DFT results

Pd8SiSb2 [C2/m] | DFT-r2SCAN | intensity reflection coefficient at 450 nm: 48 % | intensity reflection coefficient at 550 nm: 53 % | intensity reflection coefficient at 633 nm: 58 % | intensity reflection coefficient at 650 nm: 59 %
Ca8RhAu2 [C2/m, No. 12] | DFT-r2SCAN | intensity reflection coefficient at 450 nm: 56 % | intensity reflection coefficient at 550 nm: 61 % | intensity reflection coefficient at 633 nm: 64 % | intensity reflection coefficient at 650 nm: 65 %
Zr4NiRu [I422, No. 97] | DFT-r2SCAN | intensity reflection coefficient at 450 nm: 55 % | intensity reflection coefficient at 550 nm: 58 % | intensity reflection coefficient at 633 nm: 57 % | intensity reflection coefficient at 650 nm: 57 %
ZrCo4Zn [F-43m] | DFT-r2SCAN | intensity reflection coefficient at 450 nm: 54 % | intensity reflection coefficient at 550 nm: 57 % | intensity reflection coefficient at 633 nm: 60 % | intensity reflection coefficient at 650 nm: 59 %
NbVB [I4/mmm, No. 139] | DFT-r2SCAN | intensity reflection coefficient at 450 nm: 51 % | intensity reflection coefficient at 550 nm: 56 % | intensity reflection coefficient at 633 nm: 56 % | intensity reflection coefficient at 650 nm: 56 %
CaPd6In6 [Immm, No. 71] | DFT-r2SCAN | intensity reflection coefficient at 450 nm: 52 % | intensity reflection coefficient at 550 nm: 64 % | intensity reflection coefficient at 633 nm: 65 % | intensity reflection coefficient at 650 nm: 64 %
Pt3Si [P4/mbm, No. 127] | DFT-r2SCAN | intensity reflection coefficient at 450 nm: 51 % | intensity reflection coefficient at 550 nm: 56 % | intensity reflection coefficient at 633 nm: 58 % | intensity reflection coefficient at 650 nm: 58 %
Ca2Au2Sb [Immm, No. 71] | r2SCAN+rVV10 | intensity reflection coefficient at 450 nm: 55 % | intensity reflection coefficient at 550 nm: 56 % | intensity reflection coefficient at 633 nm: 50 % | intensity reflection coefficient at 650 nm: 51 %
RhPtCuZn [F-43m] | DFT-r2SCAN | intensity reflection coefficient at 450 nm: 56 % | intensity reflection coefficient at 550 nm: 57 % | intensity reflection coefficient at 633 nm: 58 % | intensity reflection coefficient at 650 nm: 58 %
Pd2Pt3Zn3 [Immm, No. 71] | DFT-r2SCAN | intensity reflection coefficient at 450 nm: 63 % | intensity reflection coefficient at 550 nm: 66 % | intensity reflection coefficient at 633 nm: 64 % | intensity reflection coefficient at 650 nm: 64 %
Nb5Se2S2 [C2/m, No. 12] | DFT-r2SCAN | intensity reflection coefficient at 450 nm: 49 % | intensity reflection coefficient at 550 nm: 50 % | intensity reflection coefficient at 633 nm: 53 % | intensity reflection coefficient at 650 nm: 54 %
Sc4PS3 [Pm-3m, No. 221] | DFT-r2SCAN | intensity reflection coefficient at 450 nm: 19 % | intensity reflection coefficient at 550 nm: 15 % | intensity reflection coefficient at 633 nm: 38 % | intensity reflection coefficient at 650 nm: 49 %